Computed values

r2SCAN predicts that BaLa2PtO5 in P4/mbm has a rms displacement at 298 K (Ba, c) of 0.103 Å, a rms displacement at 298 K (Ba, perpendicular to c) of 0.103 Å, a rms displacement at 298 K (La, c) of 0.076 Å, a rms displacement at 298 K (La, perpendicular to c) of 0.068 Å, a rms displacement at 298 K (Pt, c) of 0.056 Å and a rms displacement at 298 K (Pt, perpendicular to c) of 0.067 Å.

r²SCAN+U gives monoclinic lanthanum cobalt manganite a rms displacement at 298 K (Mn, a) of 0.054 Å, a rms displacement at 298 K (Mn, b) of 0.056 Å, a rms displacement at 298 K (Mn, c) of 0.054 Å, a rms displacement at 298 K (O, a) of 0.081 Å, a rms displacement at 298 K (O, b) of 0.087 Å and a rms displacement at 298 K (O, c) of 0.082 Å.